Simulation summary

PBEsol run on rock salt Al0.75Sc0.25N with Ca on 8.33% of the cation sites and Ti on 8.33% of the cation sites, stress-free, one quasi-random Al28Sc12Ti4Ca4N48 cell (remark: the same calculation in r2SCAN+rVV10 missed its lab check) finished: relative energy with respect to the wurtzite phase = 38.6 meV per formula unit